DFT results

Formula, Symmetry, Case, Method, Remark, Result
gas-phase silylation reaction TaCl₅ + SiHCl₃ → Ta(SiCl₃)Cl₄ + HCl, -, -, PBE0-D3(BJ)//ωB97X-D3(BJ), not checked against measurements, H(TS) − H(separated reactants) at 298 K on the singlet (S = 0) surface 128.6 kJ/mol
the gas-phase dissociative ionization e⁻ + Y(SH)3 → Y(SH)2 + SH⁺ + 2 e⁻, -, -, CCSD(T)//ωB97X-D3(BJ), not checked against measurements, thermochemical reaction threshold ΔE(0 K) 14.45 eV
atomistic model 2 of SiO₂ on the (001) surface of silicon, -, O atom (bonded to 2 Si at 1.62 to 1.64 Å with an angle of 144°; 3.5 Å from the defect's centre; 2.8 Å into the Si from the interface) at a regular Si-Si bond with added H (charge 0; spin moment 1 μB; 1.8 Å into the Si from the interface) in a stack, PBEsol ΔSCF on HSE06 geometries, "atoms' shifts narrowly missed their lab check; one small model of the interface; the mean of any spin-split line; atoms move off their sites; the passivant doesn't stay bonded at the defect; the named bond stays whole, and another breaks; includes this model's interface dipole", O 1s binding energy shift relative to the average inside the defect-free amorphous SiO₂ -1.58 eV
Cl₂(ads) on bare β-phase Ga₂O₃(010), -, "coverage 0.73 × 10¹⁴ cm⁻², molecular state", HSE06-D3//r2SCAN+rVV10, "not checked against measurements; the surface is metastable, as it has a lower form; at best metastable, as a reacted form is lower in r2SCAN+rVV10", "adsorption energy, defined as E(adsorbate/surface) − E(surface) − E(free adsorbate) -0.72 eV"
Si(001)-2×1 surface without adsorbates, -, "band of the P-H stretch of PH2 bonded to Ge (one mode per cell) at the reacting site after the step PH3(g) → PH2* + H* (at the two atoms of one dimer (bare Ge and bare Ge)), lateral cell size 2.4 nm²", DFT-PBEsol, not checked against measurements; the product may have lower forms, "infrared intensity I⊥ (per cell, field perpendicular to the surface plane) 0.1 km/mol"
gas-phase reaction ZnH(SH) → Zn + H2S, -, -, ωB97M-V//PBE0-D3(BJ), not checked against measurements; spin-contaminated, enthalpy of activation at 298 K (one step) 283.2 kJ/mol; Gibbs activation energy of the one-step reaction at 298 K and 1 bar 280 kJ/mol; Gibbs activation energy of the one-step reaction at 500 K and 1 bar 278 kJ/mol; Gibbs activation energy of the one-step reaction at 700 K and 1 bar 277 kJ/mol
cadmium telluride, F4̄3m, "APB on (110), after in-plane rigid-body translation from the ideal structure, hole concentration 2×10²⁰ cm⁻³", DFT (r2SCAN), -, normal displacement across the fault (positive for expansion) 0.12 Å
SiF3 adsorbed on Si/Ti-terminated C54-TiSi2(131) (axes a < b < c), -, -, rev-vdW-DF2, -, net charge of the adsorbed species by Bader analysis -0.58 e; work function change upon adsorption at one adsorbate per 1.11 nm² 0.59 eV; highest harmonic wavenumber of the adsorbate 800 cm⁻¹
Si3H8 adsorbed on Si-terminated CoSi2(111) precovered with 16.1 Si per nm², -, 1.12 nm² cell, rev-vdW-DF2, this method missed its lab check on clean surfaces, energy of adsorption (negative = exothermic) -0.49 eV; shift in adsorption energy vs. the clean surface (positive if weaker) 0.03 eV
(101) surface of α-cristobalite SiO₂ with 4.9 Q³ silanols/nm², -, "band of the bend of CH bonded to two C (mixed with the rock of CH3 bonded to O; the 2nd highest in wavenumber of 7 such; 2 modes per cell) at the reacting site after the step O-H* + SiPh(OMe)3 → O-SiPh(OMe)2* + MeOH, lateral cell size 1.6 nm²", DFT-PBEsol, "not checked against measurements; the product may have lower forms; rough, from few k-points", IR band intensity per simulation cell (sum over both field directions parallel to the surface) 46 km/mol
HCl attack on the germanium model cluster Ge(GeH₃)(OH)₂-GeH₃ with Ge–Ge bond rupture in aqueous solution, -, "direct reaction with 1 M pre-associated etchant without forming an adduct, 3 extra explicit solvent waters", PBE0-D3(BJ)/SMD//B3LYP-D4, "this method missed its lab check; in ωB97M-V/SMD it lies below a neighboring minimum, so is no barrier from that side", "ΔG(TS2, 2 H transfers) vs. separated reactants at 25 °C 112.6 kJ/mol"
wz-GaN with a cation-site Gd concentration of 33.3%, -, "(0001) film, +3% biaxial strain, one Ga₃₂Gd₁₆N₄₈ SQS", DFT (r2SCAN), not checked against measurements, static k value perpendicular to the c-axis at fixed strain 13.36; static dielectric constant along c at fixed strain 17.07
amorphous In-Ga-Zn oxide (In:Ga:Zn = 2:2:1), -, "In atom (bonded to 6 O at 2.07 to 2.39 Å), defect-free, quenched sample 1", DFT (r2SCAN), "such values missed their lab check, which had only other elements; a learned potential made the glass; the sign means little, as η is near 1", ¹¹⁵In NQCC (C_Q) -278 MHz; quadrupole asymmetry parameter η 0.94
bixbyite indium oxide, Ia3̄, "Au at the In position, In position of site symmetry S₆, defect charge +2, defect density 1E20/cm³, 300 K, BTE-RTA, electron-phonon scattering not included", r2SCAN + T-matrix and Boltzmann transport, this method missed its lab check on dopants that give free carriers; the defect's scattering is probably a little low, cut-off frequency below which phonon modes account for 50% of the lattice heat conduction 1.5 THz; phonon MFP Λ at κ_cum/κL = 50% 120 nm
reaction Ru(CH2CHCHCH2)(PhEt)* → Ru(CH2CHCHCH)(PhEt)* + H* on Ru(0001) precovered with 7.5 NH per nm², -, "1.59 nm² cell, PhEt: ethylbenzene", harmonic transition-state theory on rev-vdW-DF2, "this method missed its lab check on clean surfaces' barriers; may be too fast, as any rise to the separated fragments isn't counted", "log10(k1/s⁻¹), forward step, T = 200 °C 8.2; log10(k1/s⁻¹), forward step, T = 300 °C 9.2; log10(k1/s⁻¹), forward step, T = 400 °C 9.9; common logarithm of the reaction probability per surface collision from the gas phase at 300 °C, layer blocking not included -0.6"
HfO₂ on SiO₂/Si(110), -, O atom (bonded to 1 Si at 1.64 Å and 2 Hf at 2.11 to 2.20 Å; at the SiO2/HfO2 interface nearest the channel's lower face) in a stack, HSE06 ΔSCF, atoms' shifts narrowly missed their lab check; one small model of the interface, O 1s CLS (ref. mean BE inside a-SiO₂ on the upper channel surface) -0.43 eV
4H-silicon carbide, -, "Ni at the C position, 4H polytype, C k site, charge state +2, off-site Ni resembling an interstitial-vacancy pair, free-carrier scattering neglected, directionally averaged", HSE06 (partly with r2SCAN force constants) + T-matrix and Boltzmann transport, "the same calculation in r2SCAN missed its lab check on dopants that give free carriers; the defect's scattering is probably a little low; rough, as it's largely extrapolated to long waves; from a small supercell, whose images affect the defect strongly", phononic thermal conductivity at 300 K with 1 × 10²¹ defects per cubic centimetre 52.6 W/(m K)
amorphous HfO2 with 6.7 OH per nm², -, "reaction O-H* + HfCp2Me2 → O-Hf(C5H5)2Me* + CH4 (HfCp2Me2 = bis(cyclopentadienyl)dimethylhafnium) at a full inhibitor layer of acetic acid (bound by AcOH + OH* → C2H3O2* + H2O; 6.7 per nm²), less one molecule per cell,, 1.19 nm² cell, gas at 10 Pa", transition-state theory on rev-vdW-DF2//r2SCAN+rVV10, "not checked against measurements; a surface atom is drawn up, over an unknown barrier; an unconfirmed saddle; one patch of a glass that a learned potential made; with estimated vibrations", "Arrhenius activation energy of the reaction from the adsorbed state at 250 °C 1.37 eV; lg(k/s⁻¹) for the reaction starting from the adsorbed state, 250 °C -1.6; log10 of the backward rate constant (s⁻¹) at 250 °C -10.6; log10 of the reaction probability at 250 °C -14.3"
intermediate in the aqueous cleavage of the Ti-N bond of Ti(OOH)(OH)2-NHTi(OH)3 (a cluster model of titanium nitride in peroxide) by HCl, -, "3 further explicit waters, etchant at 1 mol/L, its parts already together, a path on which the metal first binds the new group; at this point: with the bond whole and a new group other than water on the metal", ωB97M-V/SMD//B3LYP-D4, -, Wiberg bond order between the central Ti and the leaving N 0.49; IAO charge on the central Ti atom 1.31 e; IAO atomic charge on the departing N atom -0.93 e; Wiberg bond order of the new Ti–Cl bond 0.62
unsupported 7-cation-layer slab model of the brookite TiO₂ (010) surface, -, "indexed with a = 9.2 Å, b = 5.4 Å, c = 5.1 Å, no adsorbates", one-shot HSE06 on r2SCAN+rVV10 orbitals and geometries, not checked against measurements; one-shot gaps come out too wide in this compound; the k-mesh can miss a band edge, "χ (bulk CBM, two-surface average) 3.91 eV"
a-InGaZnO₄, -, "Ga atom (bonded to 4 O; 3.14 Å from the defect) at an O vacancy (charge +2; the missing O was bonded to 1 In, 1 Ga and 2 Zn; nearest metals Zn at 1.9 Å, Ga at 2.1 Å, Zn at 2.5 Å, In at 3.0 Å and Ga at 3.1 Å)", HSE06 on r2SCAN geometries, such values missed their lab check; a learned potential made the glass, C_Q (e²qQ/h) of ⁷¹Ga -18.1 MHz
gaseous AsBr3, -, name: arsenic tribromide, binary-encounter-Bethe (BEB) theory on Hartree-Fock orbitals with an ωB97M-V threshold, not checked against measurements, electron collisional ionisation rate coefficient in a Maxwellian plasma with kT_e = 2 eV 4.2e-16 m³/s; electron collisional ionisation rate coefficient in a Maxwellian plasma with kT_e = 3 eV 3.7e-15 m³/s; electron collisional ionisation rate coefficient in a Maxwellian plasma with kT_e = 5 eV 2.4e-14 m³/s; electron collisional ionisation rate coefficient in a Maxwellian plasma with kT_e = 10 eV 1.2e-13 m³/s
"stepped Si(001)-(2×1) with rebonded SB steps, H-terminated except at the reaction site", -, "reaction GeH4(g) → GeH3* + H* (dissociative adsorption) at two neighbouring rebonded atoms at a step's foot (bare Ge and bare Ge), 4.73 nm² slab cell", transition-state theory on rev-vdW-DF2//r2SCAN+rVV10, r2SCAN+rVV10 missed its lab check on barriers, "log₁₀ of the first-order rate constant for reaction from the adsorbed state, in s⁻¹, at 1000 °C 11.4"
aqueous-phase hydrolysis of the In-Sb linkage by water in the In(OH)₂(H₂O)-SbH₂ cluster representing InSb, -, "microsolvated by 3 additional waters, hydrolysis in pure water", ωB97M-V/C-PCM//B3LYP-D4, "this method missed its lab check; no saddle was found, so a constrained structure stands in for it; includes the metal's uptake of water; the metal may hold too few waters", Gibbs free energy of TS2 (In–Sb bond cleavage) relative to the separated reactants at 25 °C 72.7 kJ/mol
gaseous Ga(OEt)3, -, name: triethoxogallium, r2SCAN-D4//ωB97X-D3(BJ), not checked against measurements, VIE 8.97 eV; IP_ad 8.79 eV; adiabatic electron affinity Eea 0.89 eV; vertical detachment energy of the anion 2.04 eV
freestanding (010)-oriented monoclinic Hf₀.₅Zr₀.₅O₂ (P21/c) thin film with a thickness of 6 cation layers, -, "Hf and Zr alternating from plane to plane, clean and uncapped", r2SCAN+rVV10, not checked against measurements, E_surf (mean of both faces) 1.69 J/m2; relative energy ΔE referenced to monoclinic P21/c bulk 466.4 meV per cation; magnitude of the vacuum-level offset between the two faces 0.02 eV
gaseous Pt(CO)2(NH3), -, name: amminedicarbonylplatinum, ωB97M-V//ωB97X-D3(BJ), not checked against measurements, "VIE 8.22 eV; IP_ad 7.29 eV; EA (adiabatic, anion made up of loosely associated fragments) 0.61 eV; VDE of the anion (dissociated into weakly bound fragments) 1.17 eV"
c-boron nitride, -, "B vacancy, charge -2, spin 1/2, about C3v symmetry, nucleus: B with 4 N at 1.56 to 1.57 Å, 2.86 Å from the atom with the most spin, mean of 3 alike", hybrid DFT (HSE06), in a test radical the isotropic part was over 25% off the all-electron value, ¹¹B Fermi contact term A_iso -2.14 MHz; ¹¹B anisotropic hyperfine constant b (A∥ = a + 2b) 0.79 MHz
w-aluminum nitride, -, "interstitial H atom neighboring a N vacancy, charge state 0", DFT (r2SCAN), such values missed their lab check, "initial-state N 1s core-level binding energy shift relative to the pristine crystal, averaged over 2 atoms at 2.6 Å from the defect center (lower value of 2 inequivalent site types at that distance) -0.22 eV; N 1s BE(defective) − BE(pristine), initial state only, 2-atom mean for the higher-valued of 2 kinds of site at 2.6 Å from the defect centre -0.07 eV; N 1s EB(defective) − EB(pristine) in the initial-state picture for an atom 3.2 Å from the defect centre 0.20 eV; ΔEB(N 1s) relative to the perfect crystal (initial state, mean of 2 atoms 3.3 Å from the defect centre) 0.16 eV; N 1s EB(defective) − EB(pristine) in the initial-state picture for an atom 3.5 Å from the defect centre -0.02 eV"
"adsorbed OH on Si-terminated IrSi(011), with lattice axes ordered b < a < c", -, simulation cell of 1.57 nm² in the surface plane, optB88-vdW//rev-vdW-DF2, "not checked against measurements; the surface itself rearranges; at best metastable in rev-vdW-DF2; may be far too high, as forms that rebuild the surface were set aside; the thin slab's top layer has slid", "average formation energy per adsorbate at a coverage of 15.9 nm⁻², relative to gas-phase H₂O and H₂ -0.54 eV"
the reaction cyclo[CH(O)CH2CHCHCHCH]* → cyclo[CH(O)CHCHCHCHCH]* + H* on Rh(111), -, -, harmonic transition-state theory on r2SCAN+rVV10//rev-vdW-DF2, the same calculation in rev-vdW-DF2 missed its lab check on barriers; the saddle is mainly another motion than the bond's breaking; the slab's lower magnetic state isn't used, "log10(k1/s⁻¹), forward step, T = 200 °C 9.1; log10(k1/s⁻¹), forward step, T = 300 °C 9.8; log10(k1/s⁻¹), forward step, T = 400 °C 10.2; log10(k_rev/s⁻¹) at 300 °C, per site at unit coverages 3.3"
Cl-terminated Ge(100)-(2×1) (one Cl per dimer atom), -, "recoil ejection of GeCl from the surface, entire GeCl fragment knocked perpendicularly away from the surface, initially held by 3 Ge–Ge bonds with its Ge atom 2.03 Å lower than the highest atom, lateral cell area 1.28 nm², 0 K", DFT (r2SCAN), -, mean length of its Ge-Ge bonds to the surface (before the kick) 2.47 Å; Ge-Cl bond length within the group (before the kick) 2.16 Å; pre-recoil total Bader charge of the fragment -0.01 e